Simulation summary

C substituting for Si at the coincidence interface of B20 CoSi(001) with N-terminated TiN(111) (one solute atom per 1.15 nm², matched at 6:15 surface cells, rotated by 0°, TiN strained by 1.5% and -2.4%) was studied in RPBE (remark: not checked against measurements; an idealized interface, with no sites tried inside the TiN; the host has moments that may be an artifact; the interface was relaxed in a higher electronic state; the solute relaxes over 1 Å off that site), where its minimum segregation energy over all sites, relative to a substitutional site in bulk CoSi (negative if bound) equals -1.78 eV.
Within DFT (r2SCAN), P substituting for Co at the coincidence interface of B20 CoSi(001) with O-terminated α-quartz SiO2(0001) (one solute atom per 1.54 nm², matched at 8:7 surface cells, rotated by 0°, SiO2 strained by 2.9% and 1.8%) (remark: not checked against measurements; an idealized interface, with no sites tried inside the SiO2; the partner has distorted; the host has moments that may be an artifact; the interface was relaxed in a higher electronic state; the solute relaxes over 1 Å off that site) is found to have a minimum segregation energy over all sites, relative to a substitutional site in bulk CoSi (negative if bound) of -4.93 eV.